DFT results

A Rb substitutional on K in cubic potassium hexafluorobismuthate (KBiF6) (Ia-3, #206) (1 out of 4) was studied in DFT-PBE, where its ΔE_sub equals -0.04 eV. Within DFT-PBE, a Ta substitutional on Hf (4-fold site) in tetragonal ordered HfSn0.5Si0.5O4 (I-4m2, #119) (1 out of 4) (remark: doubtful: it includes the strain energy of another functional's geometry) is found to have a ΔE_sub of 3.57 eV. A Na substitutional on Ca in rhombohedral cesium calcium hydride (CsCaH3) (R-3m, #166) (1 in every 7, with -1% equibiaxial strain parallel to (111) in the ordered crystal's frame) was studied in MACE-MPA-0+D3(BJ) (machine-learned potential), where its ΔE_sub equals 2.51 eV. Within SCAN, a Ga substitutional on Si (site 5 of 5) in monoclinic ordered Ge0.375Si0.625 (Pm, #6) (1 out of 20) (remark: doubtful: it includes the strain energy of another functional's geometry) is found to have a ΔE_sub of 0.55 eV. Ga substituting for Al (site 2 of 2) in In3Al2NAs4 (Cm) (1 in 6) was studied in MACE-MPA-0+D3(BJ) (machine-learned potential), where its ΔE_sub equals 0.21 eV. Within DFT-PBEsol, O substituting for N (site 2 of 4) in In3GaN4 (P3m1) (1 in 16) is found to have a ΔE_sub of -2.27 eV. V substituting for Ti (3-fold site) in Ti3AlC2 (P63/mmc) (1 in 24) was studied in r²SCAN+rVV10, where its ΔE_sub equals 0.43 eV. Within TPSS, Sb substituting for Sn in MoSn3S8 (R-3m) (1 in 6) (remark: doubtful: it includes the strain energy of another functional's geometry) is found to have a ΔE_sub of 0.35 eV.